r2SCAN gives AlZrCN [R3m, #160] a cell volume per atom of 11.0 Å³ per atom.
r2SCAN+D3(BJ) gives chalcopyrite magnesium silicon arsenide (biaxial ε∥ = -1.5%, (001) plane) a cell volume per atom of 22.8 Å³ per atom.
PBEsol gives Sr3Sc2O6 [I4/mmm, #139] (biaxial ε∥ = -1.2%, (001) plane) a cell volume per atom of 14.5 Å³ per atom.
HSE06 predicts that Hf2RhAu3 [P4mm, #99] (uniaxial strain ε = -1% along [110]) has a cell volume per atom of 17.7 Å³ per atom.
optB86b-vdW predicts that CaB2SiO6 [R-3, #148] has a cell volume per atom of 9.5 Å³ per atom.
r2SCAN+D3(BJ)-ATM predicts that Na2Ag2Cl3Br [P4/mmm] has a cell volume per atom of 22.1 Å³ per atom.
r2SCAN gives Ni2Cu2InSn [I4mm, #107] a cell volume per atom of 14.6 Å³ per atom.
r2SCAN gives Cd2HgSTe2 [Imm2, #44] a cell volume per atom of 31.9 Å³ per atom.
MACE-MPA-0 (machine-learned potential) predicts that LiHg2TlSe2S2 [C2, #5] has a cell volume per atom of 27.5 Å³ per atom.
MACE-MPA-0 (machine-learned potential) predicts that MgScZr [P4/nmm, #129] has a cell volume per atom of 23.4 Å³ per atom.
SCAN+rVV10 predicts that Ba2BiNbO6 [C2/m, #12] has a cell volume per atom of 15.6 Å³ per atom.
r2SCAN predicts that double perovskite strontium aluminum niobate (biaxial ε∥ = +1%, (111) plane) has a cell volume per atom of 12.0 Å³ per atom.